DFT results

| Compound | Symmetry | Theory | Volume per atom [Å^3/atom] |
|---|---|---|---|
| BaSrRu2O6 | I-42m, #121 | MACE-MPA-0 (machine-learned potential) | 13 |
| Y5ScGa2O2 | Amm2, #38 | r2SCAN meta-GGA | 20 |